DFT results

r²SCAN+rVV10 run on YInSeS [P-6m2] finished: electrons per atom (filled shells, S 3p) = 4.7, band centre from the valence band top (filled shells, S 3p) = -3.39 eV
r2SCAN run on AgCu₂SiSe₄ [#121] finished: field gradient Vzz (Si) = -0.25 ×10²¹ V/m², field gradient's asymmetry (Si) = 0.00, field gradient Vzz (Se) = 22.2 ×10²¹ V/m², field gradient's asymmetry (Se) = 0.01